Calculated properties

crystal & symmetry & functional & result \\
\hline
intermetallic WIr2 & Cmcm & r2SCAN meta-GGA & bulk resistivity times mean free path along the axis where the product is largest 17.1 ×10⁻¹⁶ Ω m² \\
Y4SiBiSe2 & P2/m & r2SCAN+rVV10 & bulk resistivity times mean free path along the axis where the product is largest 29.7 ×10⁻¹⁶ Ω m² \\
Mg3Ir4Sn & Pmmm & r2SCAN meta-GGA & bulk resistivity times mean free path along the axis where the product is largest 13.2 ×10⁻¹⁶ Ω m² \\
intermetallic Ca2In3Bi3 & Pmmm & r2SCAN+rVV10 & bulk resistivity times mean free path along the axis where the product is largest 18.3 ×10⁻¹⁶ Ω m² \\
intermetallic Ti3Nb2In2 & C2/m & r2SCAN meta-GGA & bulk resistivity times mean free path along the axis where the product is largest 33.6 ×10⁻¹⁶ Ω m²; spin polarization of the current 14 % \\
intermetallic Y3NiGa10 & Pmmm & r2SCAN meta-GGA & bulk resistivity times mean free path along the axis where the product is largest 59.7 ×10⁻¹⁶ Ω m² \\
intermetallic Na2PdPtIn4 & Amm2 & r2SCAN meta-GGA & bulk resistivity times mean free path along the axis where the product is largest 25.6 ×10⁻¹⁶ Ω m² \\
CaPtSi & P21/c & r2SCAN meta-GGA & bulk resistivity times mean free path along the axis where the product is largest 62.1 ×10⁻¹⁶ Ω m² \\
Hf2Zr3NbN6 & C2/m & r2SCAN meta-GGA & bulk resistivity times mean free path along the axis where the product is largest 13.1 ×10⁻¹⁶ Ω m² \\
strontium yttrium nickel phosphide SrYNi2P2 & P-3m1 & r2SCAN meta-GGA & bulk resistivity times mean free path along the axis where the product is largest 289 ×10⁻¹⁶ Ω m² \\
intermetallic La2Y3Sn2 & C2/m & r2SCAN meta-GGA & bulk resistivity times mean free path along the axis where the product is largest 521 ×10⁻¹⁶ Ω m² \\
Hf3Rh5 & Pbam & r2SCAN meta-GGA & bulk resistivity times mean free path along the axis where the product is largest 25.6 ×10⁻¹⁶ Ω m² \\
yttrium nickel arsenide YNiAs & P-6m2 & r2SCAN meta-GGA & bulk resistivity times mean free path along the axis where the product is largest 16.7 ×10⁻¹⁶ Ω m² \\
intermetallic CaTiRh & P4/nmm & r2SCAN meta-GGA & bulk resistivity times mean free path along the axis where the product is largest 34.2 ×10⁻¹⁶ Ω m² \\
intermetallic Mg3Pt5 & Cmmm & r2SCAN meta-GGA & bulk resistivity times mean free path along the axis where the product is largest 13.7 ×10⁻¹⁶ Ω m² \\
intermetallic ZrZnGaAl & Pmmm & r2SCAN meta-GGA & bulk resistivity times mean free path along the axis where the product is largest 15.7 ×10⁻¹⁶ Ω m² \\
intermetallic HoPdTl & P-62m & r2SCAN meta-GGA & bulk resistivity times mean free path along the axis where the product is largest 30.8 ×10⁻¹⁶ Ω m² \\
silver manganese sulfide Ag2Mn3S6 & C2/m & r2SCAN meta-GGA & bulk resistivity times mean free path along the axis where the product is largest 102 ×10⁻¹⁶ Ω m²; spin polarization of the current 100 % \\
intermetallic Fe5Co3 & Cmmm & r2SCAN meta-GGA & bulk resistivity times mean free path along the axis where the product is largest 14.5 ×10⁻¹⁶ Ω m²; spin polarization of the current 94 % \\
lanthanum rhodium palladium antimonide La2RhPd3Sb4 & P-4m2 & r2SCAN meta-GGA & bulk resistivity times mean free path along the axis where the product is largest 36.9 ×10⁻¹⁶ Ω m² \\
intermetallic Hf3Zr2Bi2 & C2/m & r2SCAN meta-GGA & bulk resistivity times mean free path along the axis where the product is largest 31.3 ×10⁻¹⁶ Ω m² \\
intermetallic Zr2NbCu & P4/mmm & r2SCAN meta-GGA & bulk resistivity times mean free path along the axis where the product is largest 11.9 ×10⁻¹⁶ Ω m² \\
intermetallic DyRhIn & P-62m & r2SCAN meta-GGA & bulk resistivity times mean free path along the axis where the product is largest 25.0 ×10⁻¹⁶ Ω m² \\
NiRh2Ir2 & Immm & r2SCAN meta-GGA & bulk resistivity times mean free path along the axis where the product is largest 8.05 ×10⁻¹⁶ Ω m²; spin polarization of the current -5 % \\